DFT (PBEsol) gives Y2Co3RhB4C2 [C222] a formation energy per atom of -0.52 eV atom⁻¹. DFT (r2SCAN) gives the (010) surface of PdZn5 [Amm2] (7.0 Å film) a WF of 4.31 eV. TPSSh gives a neutral Mo interstitial (Mo_i) in ordered W0.75Mo0.25S0.5Se1.5 [P-6m2] (36-atom cell) (remark: doubtful) a total magnetization of the cell of 0.500 μB and a highest spin moment of any atom of 0.107 μB. DFT-LDA predicts that a neutral H interstitial in Zn8SeTe7 [P3m1] (48-atom cell) (remark: doubtful: the moment doesn't fit the electron count, so bands are partly filled on this k-mesh) has a total magnetization of the cell of 0.584 μB and a highest spin moment of any atom of 0.147 μB. PET-MAD-S 1.6 (machine-learned potential) predicts that a neutral Sb vacancy (V_Sb) (next to 3 Al and 1 Ga) in Ga4Al3Sb7 [R3] (28-atom cell, from the pure elements) has an energy of formation of 3.62 eV. hybrid DFT (HSE06) gives a Pd4As(001) slab [P-421c] (5.7 Å film) (remark: doubtful: it includes the strain energy of another functional's geometry) a surface energy per unit area of 1.42 J m⁻². DFT (PBEsol) gives an IrNiO4(110) slab [I41md] (4.4 Å film) (remark: doubtful) a magnetization M of 0.15 μ_B/atom. hybrid DFT (HSE06) predicts that the (10-10) surface of Sc2CoAl3 [P63/mmc] (13.6 Å film) (remark: doubtful: it includes the strain energy of another functional's geometry) has a surface energy per unit area of 1.54 J m⁻². rev-vdW-DF2 predicts that a PdPb2(100) slab [I4/mcm] (10.3 Å film) (remark: doubtful: it includes the strain energy of another functional's geometry) has a surface energy per unit area of 0.63 J m⁻². DFT (PBEsol) gives FePtPd6Ni8 [Cmmm] an average volume per atom of 12.4 Å³ per atom. HISS+SOC predicts that a CsNa2H2F(010) slab [Immm] (6.9 Å film) (remark: doubtful: it includes the strain energy of another functional's geometry) has a surface energy per unit area of 0.22 J m⁻². DFT (r2SCAN) gives a neutral Mg antisite on the Pd site (Mg_Pd) (site 1 of 3) in Ba2MgPd4In3 [P-4m2] (30-atom cell) an average DOS within approximately ±0.4 eV of the Fermi level of 0.542 states/eV per atom. r2SCAN+D3(BJ) gives HgPF6Br [P1] a formation energy per atom of -2.28 eV atom⁻¹. r2SCAN+D3(BJ) gives a neutral H interstitial in Sc3Si5 [P1] (32-atom cell, Si-rich) an energy of formation of 0.26 eV. TPSS gives Ti replacing In (Ti_In) (next to 3 As and 1 Sb) in InAl2As2Sb [Pm] (1 in 4) (remark: doubtful) a calculated widest gap in the density of states around EF of 0.239 eV. hybrid DFT (HSE06) gives MgSc2O [R3m] a calculated band-gap energy of 0.00 eV. hybrid DFT (HSE06) gives a neutral K vacancy (V_K) (6-fold site) in K2SnSe3 [P-1] (36-atom cell) a calculated widest gap in the density of states around EF of 1.321 eV, a calculated HOMO-LUMO gap of 1.321 eV, a total magnetization of the cell of 1 μB and a highest spin moment of any atom of 0.305 μB. r2SCAN+SOC predicts that a BaCuBi(11-20) slab [P-6m2] (11.6 Å film) has a conduction band minimum below the vacuum level of 3.08 eV. DFT (PBEsol) gives Au3Sn2Bi2 [C2/m] an average volume per atom of 25.3 Å³ per atom. HLE17 gives Al8P5BiAs2 [Pm] an electron band mass of 0.34 m₀. r2SCAN+D3(BJ) gives Ta replacing Zr (Ta_Zr) (site 1 of 2) in ordered Hf0.6Zr0.4Se1.2Te0.8 [P3m1] (1 in 6) a unit-cell edge length a of 3.819 Å, a c of 32.24 Å, an average bond length at the dopant site (6 nearest neighbors) of 2.715 Å and a per-atom volume change ΔV/V0 of -1.063 %. vdW-DF3-opt1 predicts that Ni replacing Al (Ni_Al) in Ti2WAl [P4/mmm] (1 in 8) has an average DOS within approximately ±0.4 eV of the Fermi level of 0.780 states/eV per atom. PET-OMat-S (machine-learned potential) gives Ge substituting for In (next to 2 As and 2 P) in In3Ga3PAs5 [Pm] (1 in 6) a substitution energy E_sub of 0.85 eV. PET-OMat-S (machine-learned potential) predicts that MgLaZnIn2 [I-4m2] (remark: without LO-TO splitting) has an ω_max(Γ) of 232 cm^-1.